First-principles data

Calculations on a surface O atom (bonded to 2 Ga, and to Zr of the adsorbate; 1.7 Å below the adsorbate-free surface's top heavy atom) beside the adsorbed product of the step O-H* + ZrCl4 → O-ZrCl3* + HCl on hydroxylated β-Ga2O3(010), with 5.8 terminal OH and 5.8 bridging OH per nm² (coverage 0.73 per nm²) with PBEsol ΔSCF on r2SCAN+rVV10 geometries (remark: its lab check passed, but had no case like this; the product may have lower forms) yield an O 1s binding energy (referenced to the vacuum level of the adsorbate-free surface, calibrated to one measured line) of 535.85 eV and an O 1s core-level shift with respect to the substrate line of 0.08 eV. Calculations on a Si dangling bond (backed by two Si and one O) near the interface of Al2O3 on Si(001) (0.6 Å into the Si from interface 2, the lower (001) face of Si against Al2O3, total charge 0, reaction: Si• + HF → Si-F + H) with HISS (remark: one path at one site in one model; the released atom ends up bonded, not free; an end point may not be fully relaxed; more than one step, with one saddle converged; the path dips below its start; not checked against measurements) yield a forward reaction barrier of 1.26 eV. With DFT-r2SCAN, we obtain for a Ga atom (bonded to 4 O; 3.89 Å from the defect) at interstitial H (charge +1; as a hydroxyl; nearest metals Ga at 2.3 Å, Zn at 2.3 Å, Ga at 2.6 Å, Ga at 2.7 Å and Ga at 2.8 Å) in a-Ga-Zn-O (cation ratio Ga:Zn = 5:1) (remark: not checked against measurements; a learned potential made the glass; includes a lasting rearrangement of the glass; without the cell's charged background, about 0.2 eV higher per unit of positive charge; with the core hole its sign may differ) a Ga 1s BE shift (initial state only) vs. mean Ga BE of the defect-free film of 0.27 eV and a Ga 1s binding energy shift in the initial-state approximation, relative to the same atom without the defect of 0.01 eV. With PBEsol at r2SCAN's lattice, we obtain for the V(Ge)–O(i) pair in zinc-blende SiGe (an ordered alloy, charge 0, C2v symmetry, local vibrational mode: the 2nd highest of 5, mostly of atoms other than the defect's O) a vibrational wavenumber in the harmonic approximation using a cell with 64 sites and a single k point of 519 cm-1. Calculations on an Al atom (bonded to O and 2 C, and to N of the surface) of intact adsorbed AlMe2(OiPr) on NH-terminated TiN(111) (1 ML of NH on the sites of the next N layer) (areal coverage of 1.08 per square nanometer) with r2SCAN ΔSCF on r2SCAN+rVV10 geometries (remark: not checked against measurements; an idealized termination; the hole is probably overscreened in this small cell) yield a core-level Al 2p3/2 binding-energy shift (relative to Al bonded to O and 2 C in gaseous AlMe2(OiPr), after adding the adsorbate-free surface's work function) of -3.87 eV and a final-state (screening) part of the Al 2p3/2 shift (relative to Al bonded to O and 2 C in gaseous AlMe2(OiPr), after adding the adsorbate-free surface's work function) of -1.91 eV. Calculations on Ti(Cd) in zinc-blende CdTe (most favourable atomic arrangement for each defect charge) with DD-r2SCAN (remark: not checked against measurements) yield a V_rel (q = +1, EF = VBM) of 0.0 Å3, a trace of the relaxation volume tensor for q = +1, EF at the CBM of 13.4 Å3, a biaxial strain coefficient of the defect formation energy ((001) plane, tensile positive), lowest value over all orientations, charge state +1, Fermi energy at the valence-band edge of -4 meV/%, a max. slope of formation energy vs. (001) biaxial tensile strain across orientational variants of the defect, q = +1, EF = VBM of 2 meV/%, a minimum ∂E_form/∂ε over orientations, uniaxial tension along [110] with lateral relaxation, charge state +1, Fermi level at Ev of -2 meV/% and a max. dE_f/dε over orientations (uniaxial stress ∥ [110], tensile ε > 0, q = +1, EF = E_VBM) of 1 meV/%. Calculations on GaEt3 adsorbed on aminated monoclinic HfO2(001), with 3.8 bridging NH2 and 3.8 bridging OH per nm² (coverage 0.95 per nm², intact) with RPBE-D3//r2SCAN+rVV10 (remark: not checked against measurements; the surface is metastable, as it has a lower form) yield an E_slab+ads − E_slab − E_ads,free of -1.06 eV. Calculations on an O atom (bonded to 2 Ga and 1 Zn; 3.02 Å from the defect) at an O vacancy (charge 0; the missing O was bonded to 1 Ga and 3 Zn; nearest metals Zn at 1.2 Å, Ga at 1.4 Å, Zn at 3.0 Å, Zn at 3.2 Å and Ga at 3.2 Å) in amorphous In-Ga-Zn oxide (In:Ga:Zn = 1:3:2) with HSE06 on r2SCAN geometries (remark: such values missed their lab check; a learned potential made the glass; includes a lasting rearrangement of the glass) yield a C_Q(¹⁷O) of 4.23 MHz. With HISS + transition-state theory with r2SCAN prefactors, we obtain for interstitial hydrogen in low-density amorphous InGaZnO4 (5.24 g/cm³) (sample #1, 168 atoms) (remark: a learned potential made the glass; the activation energy is too high, to judge by measurements) a log D (base 10, D in cm²/s) at 100 °C with EF pinned at the CBM and trapping in the -1 charge state of -25.4 and a log D (base 10, D in cm²/s) at 200 °C with EF pinned at the CBM and trapping in the -1 charge state of -20.2. With DFT-r2SCAN, we obtain for In2O3 (Ia-3) with P on 3.12% of the In sites (9.5×10²⁰ cm⁻³) (periodic array of neutral dopants, site beside 6 O, at the undoped r2SCAN lattice, site symmetry 2, no spin-orbit coupling) (remark: not checked against measurements) a number of free electrons per dopant atom of 2. With DD-RSH-CAM, we obtain for N(i) in Ga3AlP4 in P-43m (atomically ordered alloy) (remark: a lower state may be missing; this method missed its lab check on levels) an emission FWHM at 300 K for hole capture in charge state -1 of 0.44 eV. Calculations on Ti(i) in cubic Dy2O3 with DFT-HSE06 (remark: a lower state may be missing; this method missed its lab check on levels) yield an emission FWHM at 300 K for hole capture in charge state +2 of 0.70 eV.